DFT results

At the HSE06 on r2SCAN geometries level, a Zn atom (bonded to 4 O; 3.29 Å from the defect) at an O vacancy with one H 3.8 Å away (charge -1; as H on metal; the missing O was bonded to 1 In, 1 Ga and 2 Zn; the metals nearest to the vacant site are Zn at 1.6 Å, In at 1.6 Å, Zn at 2.1 Å, Zn at 2.4 Å and Ga at 2.9 Å) in non-crystalline In–Ga–Zn oxide with [In]:[Ga]:[Zn] = 1:1:4 (remark: such values missed their lab check; a learned potential made the glass; it may ionize in a larger cell; metals trap two of the electrons, and in HSE06 such forms are almost never as stable as charge +1) shows a ⁶⁷Zn NQCC (C_Q) of 13.4 MHz. At the r2SCAN level, a Zn atom (with a share of the trapped electrons; neighbours O at 1.91, 1.94 and 2.07 Å; nearest metal In at 2.66 Å; 1.99 Å from the defect) at an O vacancy with one H 3.5 Å away (charge -1; as H on metal; the missing O was bonded to 1 In and 3 Zn; the metals nearest to the vacant site are In at 1.6 Å, In at 1.8 Å, Zn at 2.0 Å, Zn at 3.6 Å and In at 3.9 Å) in amorphous InGaZnO4 cooled from the melt at 270 K/ps (remark: such values missed their lab check; a learned potential made the glass; metals trap two of the electrons, and in HSE06 such forms are almost never as stable as charge +1; includes a lasting rearrangement of the glass; the sign means little, as η is near 1) shows a ⁶⁷Zn NQCC (C_Q) of 15.9 MHz and an electric-field-gradient (EFG) asymmetry η of 1.